Computed values

Mg₃Pd₂AuGa₃ (space group P6̄2m, #189), In atom occupying a Mg lattice site, 1/9 substitution / DFT (PBEsol) / substitution energy 0.50 eV